compound & space group & functional & shear modulus [GPa] & elastic modulus [GPa] \\
\hline
Ag$_{16}$Hg$_{8}$CrSi$_{7}$O$_{32}$ & P1 & DFT-r2SCAN & 16 & 43 \\